RbScO2 (P-3m1) was studied in HSE06, where its magnetic moment equals 0.0 μB per atom.
Fe$_{2}$K$_{3}$O$_{7}$P (P1) was studied in PBE, where its theoretical band gap equals 1.7 eV.
Al$_{2}$O$_{4}$V (Imma) was studied in PBE, where its volume equals 10 Å³ per atom.
Within r²SCAN, CaCsRbSi$_{4}$ (P2$_{1}$/m) is found to have a formation energy of -0.2 eV per atom.
Within r2SCAN linear response, FeNSbTh (P4/nmm) is found to have a Curie-Weiss temperature by linear response of -534 K.
CdS2O6 (R-3) was studied in HSE06, where its theoretical band gap equals 5.3 eV.
AsGaMn$_{3}$ (P4/nmm) was studied in r²SCAN, where its density equals 6.79 g/cm³, its cohesive energy equals 3.38 eV/atom and its states at Fermi level equals 0.527 per eV per atom.
CoAuSe2Br4 (C2) was studied in r2SCAN+rVV10, where its volume equals 26 Å³ per atom.
Within r²SCAN, PbRh$_{3}$S$_{2}$Tl (R-3m) is found to have a volume of 19 Å³ per atom.
Within r²SCAN, F$_{8}$NbZr (Cmmm) is found to have a magnetic moment of 0.0 μB per atom.
Within r²SCAN, BPt$_{6}$Rh$_{2}$ (Fm-3m) is found to have a theoretical band gap of 0.0 eV.
AsCsS$_{2}$Sc$_{2}$ (P-3m1) was studied in HSE06, where its theoretical least direct gap equals 2.00 eV.